Compound	Space group	System	Theory	Remark	Surface energy [J/m2]
ZrTa8Nb2	C2/m	(001)-oriented surface, thickness t = 21.4 Å	r2SCAN+D3(BJ)+SOC	doubtful: it includes the strain energy of another functional's geometry	3.13
AgGaTe2	P2_1/c	(100)-oriented surface, thickness t = 7.6 Å	BEEF-vdW	doubtful: it includes the strain energy of another functional's geometry	0.13
TiNbMoCo	Imm2	(100)-oriented surface, thickness t = 6.4 Å	DFT (PBEsol)	-	2.82
CaYCu2Ge2	P-3m1	(11-20)-oriented surface, thickness t = 6.3 Å	r2SCAN+SOC	doubtful: it includes the strain energy of another functional's geometry	1.44
Ca2RuSi2	C2/m	(010)-oriented surface, thickness t = 4.3 Å	DFT (PBEsol)	-	1.26
Hf5Ga	Cmmm	(010)-oriented surface, thickness t = 19.6 Å	r2SCAN+SOC	doubtful: it includes the strain energy of another functional's geometry	2.09
VCr2Mn3	P4/mmm	(110)-oriented surface, thickness t = 9.9 Å	PET-OMat-S (machine-learned potential)	-	2.72
La2Sb	P4/nmm	(100)-oriented surface, thickness t = 9.2 Å	PET-OMat-S (machine-learned potential)	-	0.69
Hf2Pt2AlSb	I-42d	(110)-oriented surface, thickness t = 8.8 Å	MACE-MPA-0+D3(BJ) (machine-learned potential)	-	2.02
PuAl4	Imma	(100)-oriented surface, thickness t = 4.4 Å	DFT (PBEsol)	not the ground state	1.38
KZrF5	Immm	(001)-oriented surface, thickness t = 13.7 Å	r2SCAN+D3(BJ)+SOC	doubtful: it includes the strain energy of another functional's geometry	0.22
MgPt2Al	P4/mmm	(110)-oriented surface, thickness t = 4.1 Å	HSE06 hybrid DFT	doubtful: it includes the strain energy of another functional's geometry	1.62
Na3CoO2	P4_2/mnm	(100)-oriented surface, thickness t = 13.9 Å	r2SCAN meta-GGA	doubtful: the cells may be in different spin or electronic states, so their differences needn't come from the stated change	0.51
ZrInSb2	Amm2	(010)-oriented surface, thickness t = 7.9 Å	r2SCAN+SOC	-	0.82
CsO3	P21/c	(100) surface, 11.6 Å film	MACE-MPA-0 (machine-learned potential)	-	0.10
Pd3Ag2Sn	Cmmm	(010)-oriented surface, thickness t = 6.1 Å	HSE06 hybrid DFT	doubtful: it includes the strain energy of another functional's geometry	1.05